crystal & space group & case & functional & result \\
\hline
trigonal Mg$_5$ZnSe$_3$Te$_3$ & P3m1 & - & DFT (PBEsol) & directionally averaged hole effective mass (harmonic mean) 0.369 mₑ \\
monoclinic Cd$_4$Mg$_3$ZnS$_2$Te$_6$ & Cm & [010], [100] shear strain component = +4.5% & DFT (PBEsol) & directionally averaged hole effective mass (harmonic mean) 0.295 mₑ; strain energy E$_s$ 2.293 meV/atom; shear component of the stress tensor 0.538 GPa \\